Computed values

According to derived from Berry phases for the Born charges (r2SCAN+U), Li7W5O16 [P1] has a maximum principal-axis Born charge Z* for W of 7.45 e. According to derived from Berry phases for the Born charges (r2SCAN+U), TaWO$_{5}$ [C2/c] has a maximum principal-axis Born charge Z* for W of 10.08 e.